* bare Cu(111), reaction Hf(NMe2)4 → Hf(NMe2)3* + NMe2* (Hf(NMe2)4 = tetrakis(dimethylamido)hafnium) at a full inhibitor layer of benzotriazole (bound by benzotriazole → C6H4N3* + ½ H2; 4.7 per nm²), 1.48 nm² cell: r2SCAN+rVV10 (remark: not checked against measurements; a surface atom is drawn up, over an unknown barrier; from a constrained structure, not a true saddle) transition-state energy (relative to the separated reactants) 3.07 eV, activation barrier (from the adsorbed state) 3.76 eV
* clean W(110) surface, reaction HfCl4 → HfCl3* + Cl* at a full inhibitor layer of trimethoxy(propyl)silane (bound by Si(nPr)(OMe)3 → SiC5H13O2* + CH2O* + ½ H2; 2.0 per nm²), less one molecule per cell,, 1.48 nm² cell: optB88-vdW//r2SCAN+rVV10 (remark: not checked against measurements; the reference layer relaxed to a lower form) transition-state energy (relative to the separated reactants) -2.71 eV, shift of the transition-state energy by the inhibitor (inhibited less uninhibited surface, each at its best site) -0.26 eV, reaction energy (from the separated reactants to the adsorbed products) -2.74 eV